First-principles data

clean Si(001)-(2×1) surface, εxx = εyy = +1.5%, reaction SiH4(g) → SiH3* + H* (dissociative adsorption) at the two atoms of one dimer (bare Si and bare Si), 2.44 nm² cell / r2SCAN+rVV10 / transition-state interatomic distance of the Si–Si bond made in the reaction 2.82 Å / d(H–Si) at the TS (bond formed) 1.61 Å / TS bond length of the Si–H bond that is cleaved 1.70 Å / lower bound on the magnitude of the imaginary frequency at the transition state 161 cm-1